First-principles data

Compound	Symmetry	Theory	Remark	Highest optical phonon frequency at Γ [cm-1]
Ni3Ag2Al	C2/m	PET-OMat-S (machine-learned potential)	doubtful; without LO-TO splitting	265
CoNi₂	No. 12	MEAM (force field)	without LO-TO splitting	317